Computed values

We ran TPSS on 1T-palladium ditelluride and found that its electronic density of states near the Fermi level (within about 0.2 eV) is 0.488 states/eV per atom.
When CrTi₂N₃ in P3̄m1 is calculated with DFT (PBEsol), the electronic density of states near the Fermi level (within about 0.2 eV) is 0.483 states/eV per atom, the spin polarization near E_F is 13.90 % and the maximum atom-resolved spin moment is 2.035 μ_B.
We ran DFT (PBEsol) on Al₂GaLa₂As in Imm2 (+2.4% biaxial strain in the (001) plane, other dimensions held) and found that its electronic density of states near the Fermi level (within about 0.2 eV) is 0.264 states/eV per atom, its E(ε) − E(0) is 11.81 meV/atom and its mean in-plane normal stress in the tension-positive convention is 3.292 GPa.
When an isolated sheet of MoNbS₄ (+1% uniaxial strain in its plane, at right angles to a shortest lattice vector) is calculated with DFT (PBEsol), the electronic density of states near the Fermi level (within about 0.2 eV) is 0.478 states/eV per atom, the E(ε) − E(0) is 0.922 meV/atom and the in-plane uniaxial stress (+ tensile, − compressive) is 1.122 N/m.
We ran DFT (PBE) on NbFeSe₄ in P6̄m2 (remark: doubtful: the run may have ended in a false, metastable or unconverged electronic or spin state) and found that its electronic density of states near the Fermi level (within about 0.2 eV) is 1.023 states/eV per atom and its maximum atom-resolved spin moment is 0.000 μ_B.
We ran DFT-LDA on CdAu₂GeO₄ in P3̄m1 (on the lattice of Ag2CdGeO4) and found that its electronic density of states near the Fermi level (within about 0.2 eV) is 0.482 states/eV per atom.
When Zn₂Pb₂SeTe₃ in Pmmm (on the lattice of Pb2Sn2SeTe3) is calculated with r2SCAN meta-GGA, the electronic density of states near the Fermi level (within about 0.2 eV) is 0.279 states/eV per atom.
When Hf2WMo2C5 in R-3m (-3% biaxial strain in the (0001) plane) is calculated with DFT (PBEsol), the electronic density of states near the Fermi level (within about 0.2 eV) is 0.473 states/eV per atom, the E(ε) − E(0) is 32.37 meV/atom and the mean in-plane normal stress in the tension-positive convention is -14.69 GPa.
When lanthanum tritelluride (LaTe₃) in Cmcm (+1% uniaxial strain along [010]) is calculated with PBE+D3(BJ), the electronic density of states near the Fermi level (within about 0.2 eV) is 0.238 states/eV per atom, the E(ε) − E(0) is 0.471 meV/atom and the σ_uniaxial (tensile > 0) is 0.523 GPa.
We ran DFT (PBE) on TiSeTe in P-6m2 and found that its electronic density of states near the Fermi level (within about 0.2 eV) is 0.498 states/eV per atom.
When V2C in P-3m1 (on the lattice of Nb2C) is calculated with DFT (PBE), the electronic density of states near the Fermi level (within about 0.2 eV) is 0.864 states/eV per atom and the ⟨v_F⟩ is 1.822 10⁵ m/s.
When Ti3SeS2 in Cm (+1.6% uniaxial strain along [100]) is calculated with GFN1-xTB (tight binding), the electronic density of states near the Fermi level (within about 0.2 eV) is 2.040 states/eV per atom.
When Cu₂PtCo in Pmmm is calculated with r2SCAN meta-GGA, the electronic density of states near the Fermi level (within about 0.2 eV) is 0.631 states/eV per atom, the ⟨v_F⟩ is 3.801 10⁵ m/s, the spin polarization near E_F is -60.31 % and the maximum atom-resolved spin moment is 2.064 μ_B.
When Bi₂Sn₂Ni₃ in Cm (+1% uniaxial strain along [100]) is calculated with DFT (PBE), the electronic density of states near the Fermi level (within about 0.2 eV) is 0.511 states/eV per atom, the E(ε) − E(0) is 0.666 meV/atom and the σ_uniaxial (tensile > 0) is 0.973 GPa.
We ran DFT (PBE) on Al₇Ga in Cmmm and found that its electronic density of states near the Fermi level (within about 0.2 eV) is 0.416 states/eV per atom.
We ran DFT (PBE) on RuCoB in Fmmm (on the lattice of FeCoB) and found that its electronic density of states near the Fermi level (within about 0.2 eV) is 1.052 states/eV per atom, its spin polarization near E_F is -23.06 % and its maximum atom-resolved spin moment is 0.979 μ_B.